Computed values

According to ωB97M-V/SMD//B3LYP-D4, the oxidative attack of Br₂ on the Cd–S bond of the Cd(OH)(H₂O)₂–SH cluster model of CdS in water (multistep oxidation in 1 M etchant with 3 extra explicit solvent waters) (remark: this method missed its lab check; the change with temperature is unreliable; the metal has fewer neighbors than in many solids, so may react far more easily than its film; the metal may hold too few waters; ωB97M-V's barriers on metals are below measured ones) has a Gibbs energy barrier at 80 °C (largest rise from the reactants or any minimum reached first) of 36.2 kJ/mol and a log10 of the Eyring rate per bond in s⁻¹ (80 °C, 1 mol/L of etchant) of 7.5.
At the ωB97M-V/SMD//B3LYP-D4 level, the aqueous-phase hydrolysis of the Sc-N linkage by H₃O⁺ in the ScF₂(H₂O)-NHSc(OH)₂(H₂O) cluster representing ScN (with 3 extra water molecules treated explicitly, 1 mol L⁻¹ etchant, via hydrolysis) (remark: this method missed its lab check; the change with temperature is unreliable; the metal has fewer neighbors than in many solids, so may react far more easily than its film; the metal may hold too few waters; ωB97M-V's barriers on metals are below measured ones; forms with a further bridge, which can be much lower, were left out) shows a Gibbs energy barrier at 80 °C (largest rise from the reactants or any minimum reached first) of 62.4 kJ/mol, a log10 of the Eyring rate per bond in s⁻¹ (80 °C, 1 mol/L of etchant) of 3.6, a Gibbs energy barrier at 160 °C (largest rise from the reactants or any minimum reached first) of 65.4 kJ/mol and a log10 of the Eyring rate per bond in s⁻¹ (160 °C, 1 mol/L of etchant) of 5.1.